bixbyite In2O3, Fe at an interstitial site, charge +3, 5 unpaired electrons
functional: r²SCAN
distance from Fe to In (the 2nd to 4th nearest In): 2.72 Å
stretching force constant between Fe and In (the 2nd to 4th nearest In): 6.3 eV/Å²